the second transition state in the aqueous cleavage of the Si-O bond of Si(OH)2F-OSi(OH)3 (a cluster model of SiO2) by acid hydrolysis with H3O⁺ (4 further explicit waters, etchant at 1 mol/L, associative path; at this point: H transfer) was studied in ωB97M-V/SMD//B3LYP-D4, where its Si-O Wiberg bond order (bond to the leaving group) equals 0.57, its intrinsic atomic orbital charge on the central Si equals 1.94 e and its intrinsic atomic orbital charge on the leaving O equals -1.04 e. an isolated Au adatom on Ru(0001) under 1.5% biaxial tensile strain was studied in transition-state theory on PBEsol with r²SCAN+rVV10's prefactor (remark: not checked against measurements; only a scale, as the barrier is under 3 kT), where its rate per path of hopping in the easiest direction (250 °C) equals 6.9e+10 s⁻¹ and its rate per path of hopping in the easiest direction (400 °C) equals 1.3e+11 s⁻¹. The reaction O-H* + SnMe(NMe2)3 → O-SnMe(NMe2)2* + HNMe2 (first ligand exchange) on α-cristobalite SiO2(101) surface with 4.9 single silanol groups/nm² (1.63 nm² cell) was studied in transition-state theory on rev-vdW-DF2//r²SCAN+rVV10 (remark: r2SCAN+rVV10 missed its lab check on barriers; a barrierless path may exist), where its log10 of the rate constant of crossing the barrier in s⁻¹ (from the adsorbed state, 100 °C) equals 11.7, its log10 of the rate constant of crossing the barrier in s⁻¹ (from the adsorbed state, 200 °C) equals 11.7, its log10 of the rate constant of crossing the barrier in s⁻¹ (from the adsorbed state, 300 °C) equals 11.7 and its log10 of the rate constant of crossing the barrier in s⁻¹ (from the adsorbed state, 400 °C) equals 11.7. Within r²SCAN-D4//ωB97X-D3(BJ), Ga(C2H5)2(CH3) + Al(CH3)3 → Ga(C2H5)(CH3)2 + Al(C2H5)(CH3)2 (gas-phase ligand exchange) (remark: not checked against measurements) is found to have a reaction enthalpy at 298 K of 3.4 kJ/mol. Substitutional Pt on the In site (Pt(In)) in InP (charge +1, spin 1, about Cs symmetry, nucleus: In with 4 P at 2.55 to 2.60 Å, 4.15 Å from the atom with the most spin, mean of 2 alike) was studied in DD-PBE0 on HSE06 geometries (remark: the ground state is unsure), where its net spin on the atom (in its Voronoi cell) equals 0.021 electrons. Within rev-vdW-DF2, the reaction Co(EtCp)2* → Co(cyclo[C(CHCH3)CHCHCHCH])(EtCp)* + H* on Si-terminated CoSi2(111) precovered with 16.1 Si per nm² (1.49 nm² cell) (remark: this method missed its lab check on clean surfaces' barriers; it binds differently on the clean surface) is found to have an energy of the transition state less that on the clean surface, both relative to the gas of 0.08 eV. Within PBE0-D3(BJ)/SMD//B3LYP-D4, Si–Ge bond cleavage in Si(GeH3)(OH)2-GeH3 (a cluster model of SiGe) by OH⁻ in aqueous solution (1 further explicit water, etchant at 1 mol/L, associative path) (remark: this method missed its lab check; with so few waters the barrier may be far off; ωB97M-V's barriers for Ge and SiGe are far above those from measured etch rates) is found to have a Gibbs energy barrier at 25 °C (largest rise from the reactants or any minimum reached first) of 57.3 kJ/mol and a log10 of the Eyring rate per bond in s⁻¹ (25 °C, 1 mol/L of etchant) of 2.7. Within optB88-vdW//rev-vdW-DF2, HI on Ir(111) with 1.9 hfac nm⁻² preadsorbed (1.61 nm² cell, hfac: hexafluoroacetylacetonate) (remark: the same calculation in rev-vdW-DF2 missed its lab check on clean surfaces) is found to have an adsorption energy (negative if bound) of -0.85 eV. Within HSE06 on r²SCAN geometries, cleavage on the (111) plane of AlP (No. 216) (cut between atomic planes 2.37 Å apart, with Al outermost on one side and P on the other) (remark: not checked against measurements; may depend on the slab's thickness) is found to have a relaxed work of separation (both faces together, in the 1×1 cell) of 3.73 J/m². Within ωB97X-D3(BJ), the product complex of the gas-phase protolysis Ir(CH2CHCHCH2)Cp + CH3OH → Ir(CH2CHCHCH2)(CH3O) + CpH (singlet) is found to have a Ir-C distance (bond that the reaction breaks) of 2.19 Å, a Ir-C Mayer bond order (bond that the reaction breaks) of 1.16, a H-O distance (bond that the reaction breaks) of 4.84 Å, a H-O Mayer bond order (bond that the reaction breaks) of 0.00, a Ir-O distance (bond that the reaction forms) of 1.94 Å and a Ir-O Mayer bond order (bond that the reaction forms) of 0.80. extra O atom at an interstitial site near the amorphous Al2O3/amorphous SiO2 interface (2.7 Å into the amorphous Al2O3 from interface 1, bonded to 1 Al + 1 Si at charge 0, bonded to 3 Al at charge -2) was studied in HSE (remark: one site in one model; includes a wider rearrangement of the stack; the defect moves or rebonds away from this site; not converged with the cell's size; its depth differs with its charge; this method missed its lab check), where its effective correlation energy U (charge -1) equals -1.52 eV. The reaction O-H* + O-AlCl2* → (O)2AlCl* + HCl (later ligand exchange; following O-H* + AlCl3 → O-AlCl2* + HCl; the grafted Al is bonded to one O and two OH of the surface) on hydroxylated alpha-Al2O3 (0001) surface with 15.3 bridging OH groups per square nanometre (1.37 nm² cell) was studied in transition-state theory on HSE06-D3(BJ)//r²SCAN+rVV10 (remark: r2SCAN+rVV10 missed its lab check on barriers; the products lie above the transition state), where its log10 of the rate constant of crossing the barrier in s⁻¹ (100 °C) equals 6.5, its log10 of the rate constant of crossing the barrier in s⁻¹ (200 °C) equals 7.8, its log10 of the rate constant of crossing the barrier in s⁻¹ (300 °C) equals 8.6 and its log10 of the rate constant of crossing the barrier in s⁻¹ (400 °C) equals 9.2. Sn diffusing by the vacancy mechanism in HfC (No. 225) (on C's site, paired with a vacancy of C, rich limits set by the pure elements or spontaneous vacancies, ignoring other compounds) was studied in PBEsol on r²SCAN geometries (remark: the same calculation in r2SCAN missed its lab check; diffusion in real samples may be far faster), where its activation energy of diffusion with equilibrium vacancies (Hf-rich) equals 3.29 eV and its activation energy of diffusion with equilibrium vacancies (C-rich) equals 4.50 eV. Within r²SCAN, an added Ag atom in a-Al2O3 (charge -1, mean over cells' lowest sites) (remark: a learned potential made the glass) is found to have a Bader charge of Ag of -0.62 e and a net spin moment of 0.0 μB. Within r²SCAN ΔSCF on r²SCAN+rVV10 geometries, a C atom (in C12H29N3Ta; bonded to N and 3 C) of the adsorbed product of the step O-H* + Ta(NtBu)(NEt2)3 → O-Ta(NtBu)(NEt2)2* + HNEt2 on hydroxylated monoclinic ZrO2(-111), with 4.5 bridging OH per nm² (coverage 0.75 per nm²) (remark: not checked against measurements; the product may have lower forms) is found to have a core-level C 1s binding-energy shift (relative to C bonded to N and 3 C in gaseous Ta(NtBu)(NEt2)3) of -0.52 eV, an initial-state part of the C 1s shift (relative to C bonded to N and 3 C in gaseous Ta(NtBu)(NEt2)3) of 0.50 eV and a final-state (screening) part of the C 1s shift (relative to C bonded to N and 3 C in gaseous Ta(NtBu)(NEt2)3) of -1.02 eV. Within ωB97M-V//ωB97X-D3(BJ), the gas-phase protolysis Ru(acac)3 + HCl → Ru(acac)2Cl + Hacac (Hacac: acetylacetone (enol), acac: acetylacetonate) (remark: this method missed its lab check on activation energies; the saddle lies below the separated products) is found to have an activation enthalpy at 298 K (from separated reactants, doublet path) of 73.3 kJ/mol. a Si dangling bond (backed by two Si and one O) near the interface of HfO2 on Si(001) (0.6 Å into the Si from interface 2, the lower (001) face of Si against HfO2, total charge 0, reaction: among the atoms of Si-F + H2O, a step that breaks Si-F, Hf-O, O-Hf, Hf-O and O-H and forms Si-O, O-Hf, O-H, Hf-F and Hf-O) was studied in HSE (remark: one path at one site in one model; an end point may not be fully relaxed; not checked against measurements), where its energy of the initial state relative to the neutral passivated site alone and H2O in the gas equals -0.78 eV. C on Si's site next to F on C's site in 4H-SiC (P63mc) (on the hexagonal site of Si and the quasi-cubic site of C, net spin 0 μB at charge +3 and 1 μB at charge +2, in a metastable form at charge +3) was studied in r²SCAN (remark: such values missed their lab check), where its emission width at 0 K (electron capture at charge +3) equals 0.38 eV. the reaction SiH4* → SiH3* + H* on Si-terminated tetragonal WSi2(112) precovered with 4.0 N(CH3)2 per nm² (1.24 nm² cell) was studied in optB88-vdW//rev-vdW-DF2 (remark: the same calculation in rev-vdW-DF2 missed its lab check on clean surfaces' barriers; it binds differently on the clean surface), where its energy of the transition state less that on the clean surface, both relative to the gas equals 0.23 eV. Substitutional Re on the Pb site (Re(Pb)) in orthorhombic PbZrO3 (on the 4h site with 8 O neighbours at a mean 2.73 Å, with the pure elements as reservoirs) was studied in HSE (remark: a hybrid suits this metal reservoir poorly; not checked against measurements), where its formation energy with Fermi level in mid gap equals 2.09 eV, its most stable charge with Fermi level in mid gap equals 3 e, its formation energy with Fermi level at valence band top (charge +4) equals -5.68 eV, its formation energy with Fermi level at valence band top (charge +3) equals -3.80 eV, its formation energy with Fermi level at valence band top (charge +2) equals -1.67 eV and its formation energy with Fermi level at valence band top (charge 0) equals 3.15 eV. Within r²SCAN on HSE06 geometries, substitutional Sb on the Y site (Sb(Y)) in cubic Y2O3 (charge -3, spin 1/2, on the Y site with 6 O at a mean 2.28 Å, about C2 symmetry, nucleus: Y with 6 O at 2.19 to 2.35 Å, 5.85 Å from the atom with the most spin, mean of 2 alike) (remark: this charge is never the stable one) is found to have a net spin on the atom (in its Voronoi cell) of 0.003 electrons. cubic SrTiO3 (Pm-3m) containing 2.1×10²¹ cm⁻³ substitutional Ta on Ti sites (12.5% site fraction) (periodic array of neutral dopants, at the undoped r2SCAN lattice, no spin-orbit coupling) was studied in LAK on r²SCAN geometries (remark: not checked against measurements; forms that distort the whole host were lower), where its mean energy of the Ta d level in the conduction band (above the valence band edge) equals 5.56 eV, its bottom of the Ta d level in the conduction band (above the valence band edge) equals 5.21 eV, its top of the Ta d level in the conduction band (above the valence band edge) equals 5.95 eV, its filling of the Ta d level in the conduction band equals 0.0 % and its share on Ta of the Ta d level in the conduction band equals 58 %. Within r²SCAN ΔSCF on r²SCAN+rVV10 geometries, a surface Ni atom (bonded to 6 Si, and to Hf of the adsorbate; 1.4 Å below the adsorbate-free surface's top heavy atom; one of 2 alike) beside intact adsorbed HfI4 on clean NiSi(010) (Pnma setting, b the shortest axis) (coverage 0.89 per nm²) (remark: its lab check passed, but had no case like this; the thin slab distorts; the surface is metastable, as it has a lower form; partly dissociated, with a bond stretched by over 18%; at best metastable, as a reacted form is lower) is found to have a core-level Ni 2p3/2 binding-energy shift (relative to the substrate's own line) of -0.41 eV, an initial-state part of the Ni 2p3/2 shift (relative to the substrate's own line) of -0.32 eV and a final-state (screening) part of the Ni 2p3/2 shift (relative to the substrate's own line) of -0.09 eV. Within harmonic transition-state theory on optB88-vdW//rev-vdW-DF2, the decomposition of CH2CHCH* into CHCHCH* and H* over Si/Ti-terminated TiSi2(131) in the C54 phase (lattice constants ordered a < b < c) (remark: the same calculation in rev-vdW-DF2 missed its lab check on barriers) is found to have a log10 of the forward rate constant in s⁻¹ (200 °C) of 5.7, a log10 of the forward rate constant in s⁻¹ (300 °C) of 6.9, a log10 of the forward rate constant in s⁻¹ (400 °C) of 7.7 and a log10 of the backward rate constant in s⁻¹ (300 °C, per site at unit coverages) of 7.6.